First-principles data

Crystal & Symmetry & Functional & Result \\
\hline
Zn$_{2}$Zr$_{6}$Hf & P$\bar{1}$ & r²SCAN & DOS at the Fermi level 1.02 per eV per atom \\
Al$_{2}$ZnIr$_{2}$NiHf$_{3}$ & Amm2 & r²SCAN & product of resistivity and electron mean free path along the least favourable axis 46.0 ×10⁻¹⁶ Ω m² \\
Pd5Ag7 & C2/m & r²SCAN & Pd 4d electron count per atom (filled states) 9.5; occupied Pd 4d band center relative to the Fermi level -2.04 eV; Ag 4d electron count per atom (filled states) 9.9; occupied Ag 4d band center relative to the Fermi level -4.44 eV \\
BiZnCa$_{2}$Sb & Pmmn & r2SCAN shifted to the HSE06 gap with spin–orbit coupling & calculated optical absorption onset relative to E$_{g}$ 0.17 eV; E$_{onset}$ (direct absorption, α = 10/μm) 1.58 eV; direct optical absorption coefficient α at λ = 589 nm 35 per μm; theoretical maximum power conversion efficiency of a 0.5 μm thick solar cell from direct absorption 1.4 % \\
RhNi$_{4}$GdH$_{7}$ & F$\bar{4}$3m & r²SCAN & atomic volume 8 Å³ per atom \\
Al$_{6}$Sr$_{4}$PoO$_{12}$ & I$\bar{4}$3m & r2SCAN shifted to the HSE06 gap & E$_{onset}$ (direct absorption, α = 10/μm) 4.05 eV; direct optical absorption coefficient α at λ = 589 nm 0.00 per μm; theoretical maximum power conversion efficiency of a 0.5 μm thick solar cell from direct absorption 2.4 % \\
Ga$_{3}$PdLa$_{3}$ & C2/m & r²SCAN & average partial charge on lanthanum by Bader partitioning 1.36 e; average partial charge on palladium by Bader partitioning -1.14 e; average partial charge on gallium by Bader partitioning -0.98 e \\
CoMn$_{3}$V$_{4}$ & Pmmm & r²SCAN & logarithmic volume derivative of the magnetic moment 2.96; bulk modulus of elasticity 91.7 GPa \\
HfYSbO$_{6}$ & P$\bar{3}$1c & r²SCAN & average partial charge on yttrium by Bader partitioning 2.35 e; average partial charge on hafnium by Bader partitioning 2.72 e; average partial charge on antimony by Bader partitioning 3.06 e; average partial charge on oxygen by Bader partitioning -1.36 e \\
Zn$_{3}$AuPt$_{2}$ & P4/mmm & r²SCAN & mean imaginary part of the interband dielectric function from 800 to 2500 nm 33 \\
SnGa$_{2}$Au$_{4}$Ca & R$\bar{3}$m & r²SCAN & Au 5d electron count per atom (filled states) 9.6; occupied Au 5d band center relative to the Fermi level -4.94 eV; Ga 4s electron count per atom (filled states) 1.5; occupied Ga 4s band center relative to the Fermi level -6.48 eV; Ga 4p electron count per atom (filled states) 2.4; occupied Ga 4p band center relative to the Fermi level -3.71 eV \\
Li$_{3}$P$_{7}$ & P2$_{1}$2$_{1}$2$_{1}$ & r²SCAN & hydrostatic pressure coefficient of the energy gap -51.9 meV/GPa; calculated hydrostatic deformation potential of the gap (dE_g/dlnV) 1.36 eV; calculated change in the smallest direct energy gap per unit volumetric strain 1.32 eV; bulk modulus of elasticity 26.2 GPa \\